{"formula": "MgZrZn2", "sg": "P4/mmm", "case": "(100) surface", "xc": "DFT (r2SCAN)", "remark": "on the ZrZn side of (100), with the saddle 0.27 eV below the gas", "Ea(H2(g) dissociative adsorption, r2SCAN) [eV]": 0}
{"formula": "Ta11Al4", "sg": "P2/m", "case": "(10-1) surface", "xc": "DFT (r2SCAN)", "remark": "on the Ta3Al side of (10−1), with the saddle 0.62 eV below the gas", "Ea(H2(g) dissociative adsorption, r2SCAN) [eV]": 0}
{"formula": "CdTe", "case": "(210) surface plane", "xc": "DFT (r2SCAN)", "remark": "on (210), next to Cd and Te", "Ea(H2(g) dissociative adsorption, r2SCAN) [eV]": 0.508, "ΔE‡_diss(H2*, r²SCAN) [eV]": 0.57, "r2SCAN transition-state energy for H2 dissociation [eV]": 0.51, "EFS(H2 dissociation, adjacent fragments, r²SCAN) [eV]": 0.03}
{"formula": "Zr4Cu2In5", "sg": "P2/m", "case": "(10-1) surface", "xc": "DFT (r2SCAN)", "remark": "on (10−1), with the saddle 0.15 eV below the gas", "Ea(H2(g) dissociative adsorption, r2SCAN) [eV]": 0}
{"formula": "D022 TiAl3", "case": "(112) surface plane", "xc": "DFT (r2SCAN)", "remark": "on (112), with the saddle 0.30 eV below the gas", "Ea(H2(g) dissociative adsorption, r2SCAN) [eV]": 0}
{"formula": "Th2Mn12P7", "sg": "#174", "case": "(10-10) surface plane", "xc": "the study of a molecule's splitting in DFT (r2SCAN, on a path from the gas that only a learned potential relaxed)", "remark": "on the Mn2P side of (10−10)", "Ea(H2(g) dissociative adsorption, r2SCAN) [eV]": 0}
{"formula": "Y4AlN3", "sg": "#194", "case": "(0001) surface plane", "xc": "DFT (r2SCAN)", "remark": "on the Y side of (0001), next to Y", "Ea(H2(g) dissociative adsorption, r2SCAN) [eV]": 0.06, "EFS(H2 dissociation, adjacent fragments, r²SCAN) [eV]": -2.48, "r2SCAN transition-state energy for H2 dissociation [eV]": 0.06}
{"formula": "Ti3InO", "sg": "Pm-3m", "case": "(100) surface", "xc": "DFT (r2SCAN)", "remark": "on the Ti2O side of (100), with the saddle 0.25 eV below the gas", "Ea(H2(g) dissociative adsorption, r2SCAN) [eV]": 0}
{"formula": "SrCa2Ti2O7", "sg": "#36", "case": "(100) surface plane", "xc": "DFT (r2SCAN)", "remark": "on (100), nearest to Ca and O", "Ea(H2(g) dissociative adsorption, r2SCAN) [eV]": 0.102, "ΔE‡_diss(H2*, r²SCAN) [eV]": 0.21, "r2SCAN transition-state energy for H2 dissociation [eV]": 0.10}
{"formula": "Ag2HgGeSe2S2", "sg": "#5", "case": "(100) surface plane", "xc": "DFT (r2SCAN)", "remark": "on (100), next to Ag and S", "Ea(H2(g) dissociative adsorption, r2SCAN) [eV]": 1.425, "EFS(H2 dissociation, adjacent fragments, r²SCAN) [eV]": 1.30, "r2SCAN transition-state energy for H2 dissociation [eV]": 1.43}
{"formula": "Mn7ZnN2", "sg": "#123", "case": "(001) surface plane", "xc": "DFT (r2SCAN)", "remark": "on the MnZn side of (001), next to Mn", "Ea(H2(g) dissociative adsorption, r2SCAN) [eV]": 0.199, "r2SCAN transition-state energy for H2 dissociation [eV]": 0.20}
{"formula": "MgHgZn2S4", "sg": "#121", "case": "(110) surface plane", "xc": "DFT (r2SCAN)", "remark": "on (110), next to Hg and S", "Ea(H2(g) dissociative adsorption, r2SCAN) [eV]": 1.03, "ΔE‡_diss(H2*, r²SCAN) [eV]": 1.10, "r2SCAN transition-state energy for H2 dissociation [eV]": 1.03, "EFS(H2 dissociation, adjacent fragments, r²SCAN) [eV]": 0.25}
{"formula": "Zr8O2N3", "sg": "#12", "case": "(100) surface plane", "xc": "the study of a molecule's splitting in DFT (r2SCAN, on a path from the gas that only a learned potential relaxed)", "remark": "on (100)", "Ea(H2(g) dissociative adsorption, r2SCAN) [eV]": 0}
{"formula": "LaCo2", "sg": "#191", "case": "(10-11) surface plane", "xc": "the study of a molecule's splitting in DFT (r2SCAN, on a path from the gas that only a learned potential relaxed)", "remark": "on (10−11)", "Ea(H2(g) dissociative adsorption, r2SCAN) [eV]": 0}
{"formula": "Zn2VO4", "sg": "#91", "case": "(001) surface plane", "xc": "DFT (r2SCAN)", "remark": "on (001), next to O and Zn", "Ea(H2(g) dissociative adsorption, r2SCAN) [eV]": 0.362, "ΔE‡_diss(H2*, r²SCAN) [eV]": 0.49, "r2SCAN transition-state energy for H2 dissociation [eV]": 0.36}
{"formula": "Zr4CuAl", "sg": "#97", "case": "(211) surface plane", "xc": "DFT (r2SCAN)", "remark": "on the ZrCu side of (211), with the saddle 0.32 eV below the gas", "Ea(H2(g) dissociative adsorption, r2SCAN) [eV]": 0}
{"formula": "YNi2Si2", "sg": "#139", "case": "(103) surface plane", "xc": "DFT (r2SCAN)", "remark": "on (103), with the saddle 0.01 eV below the gas", "Ea(H2(g) dissociative adsorption, r2SCAN) [eV]": 0}
{"formula": "NaAlTe2", "sg": "I4/mcm", "case": "(100) surface", "xc": "DFT (r2SCAN)", "remark": "on (100), next to Na and Te", "Ea(H2(g) dissociative adsorption, r2SCAN) [eV]": 2.25, "EFS(H2 dissociation, adjacent fragments, r²SCAN) [eV]": 1.77, "r2SCAN transition-state energy for H2 dissociation [eV]": 2.25}
{"formula": "Ti2ZnN", "sg": "#63", "case": "(010) surface plane", "xc": "DFT (r2SCAN)", "remark": "on (010), nearest to Ti and Zn", "Ea(H2(g) dissociative adsorption, r2SCAN) [eV]": 0.25}
{"formula": "TaNb3Se2", "sg": "C2/m", "case": "(001) surface", "xc": "DFT (r2SCAN)", "remark": "on (001), next to Nb", "Ea(H2(g) dissociative adsorption, r2SCAN) [eV]": 0.27, "ΔE‡_diss(H2*, r²SCAN) [eV]": 0.61, "r2SCAN transition-state energy for H2 dissociation [eV]": 0.27, "EFS(H2 dissociation, adjacent fragments, r²SCAN) [eV]": 0.20}
{"formula": "CeIr3", "sg": "R-3m", "case": "(0001) surface", "xc": "DFT (r2SCAN)", "remark": "on (0001), with the saddle 0.21 eV below the gas", "Ea(H2(g) dissociative adsorption, r2SCAN) [eV]": 0}
{"formula": "Ca7In3O2", "sg": "#65", "case": "(010) surface plane", "xc": "DFT (r2SCAN)", "remark": "on the Ca2O side of (010), nearest to Ca", "Ea(H2(g) dissociative adsorption, r2SCAN) [eV]": 0.236, "r2SCAN transition-state energy for H2 dissociation [eV]": 0.24}
{"formula": "Hg2Ru2O7 pyrochlore", "case": "(110) surface plane", "xc": "DFT (r2SCAN)", "remark": "on the second side of (110), nearest to Hg and O", "Ea(H2(g) dissociative adsorption, r2SCAN) [eV]": 0.469, "r2SCAN transition-state energy for H2 dissociation [eV]": 0.47}
{"formula": "alpha-LiGaO2", "case": "(11-20) surface plane", "xc": "DFT (r2SCAN)", "remark": "on (11−20), next to Ga, Li and O", "Ea(H2(g) dissociative adsorption, r2SCAN) [eV]": 0.204, "ΔE‡_diss(H2*, r²SCAN) [eV]": 0.38, "r2SCAN transition-state energy for H2 dissociation [eV]": 0.20}
{"formula": "WFeB", "sg": "#62", "case": "(210) surface plane", "xc": "DFT (r2SCAN)", "remark": "on (210), nearest to W", "Ea(H2(g) dissociative adsorption, r2SCAN) [eV]": 0.06}
{"formula": "Ca4Al2N", "sg": "Cmmm", "case": "(010) surface", "xc": "DFT (r2SCAN)", "remark": "on the Ca2N side of (010), with the saddle 0.01 eV below the gas", "Ea(H2(g) dissociative adsorption, r2SCAN) [eV]": 0}
{"formula": "Ti3Zn3N", "sg": "Fd-3m", "case": "(111) surface", "xc": "DFT (r2SCAN)", "remark": "on the Zn side of (111), nearest to Ti", "Ea(H2(g) dissociative adsorption, r2SCAN) [eV]": 0.02, "r2SCAN transition-state energy for H2 dissociation [eV]": 0.02}
{"formula": "BaPb3Bi", "sg": "#160", "case": "(0001) surface plane", "xc": "DFT (r2SCAN)", "remark": "on the second side of (0001), next to Ba and Pb", "Ea(H2(g) dissociative adsorption, r2SCAN) [eV]": 1.313, "EFS(H2 dissociation, adjacent fragments, r²SCAN) [eV]": -0.25}
{"formula": "Zr2InC MAX phase", "case": "(0001) surface plane", "xc": "DFT (r2SCAN)", "remark": "on the Zr side of (0001), nearest to Zr", "Ea(H2(g) dissociative adsorption, r2SCAN) [eV]": 0.12}
{"formula": "NdTiGe", "sg": "#129", "case": "(001) surface plane", "xc": "DFT (r2SCAN)", "remark": "on (001), next to Ge and Nd", "Ea(H2(g) dissociative adsorption, r2SCAN) [eV]": 0.252, "r2SCAN transition-state energy for H2 dissociation [eV]": 0.25}
{"formula": "Mg4Ag3Al", "sg": "#229", "case": "(110) surface plane", "xc": "DFT (r2SCAN)", "remark": "on the Mg2AgAl side of (110), next to Ag, Al and Mg", "Ea(H2(g) dissociative adsorption, r2SCAN) [eV]": 0.714, "r2SCAN transition-state energy for H2 dissociation [eV]": 0.71, "EFS(H2 dissociation, adjacent fragments, r²SCAN) [eV]": -0.08}
{"formula": "In2SnTe", "sg": "I-42d", "case": "(110) surface", "xc": "DFT (r2SCAN)", "remark": "on (110), next to In and Sn", "Ea(H2(g) dissociative adsorption, r2SCAN) [eV]": 1.239, "EFS(H2 dissociation, adjacent fragments, r²SCAN) [eV]": 0.27, "r2SCAN transition-state energy for H2 dissociation [eV]": 1.24}